Calculated properties

r2SCAN run on YF₃ in P-3c1, neutral F monovacancy (V_F) (next to 6 F and 3 Y), periodic cell with 24 atoms finished: total magnetization of the cell = 1 Bohr magnetons, largest atomic spin magnetic moment = 0.091 Bohr magnetons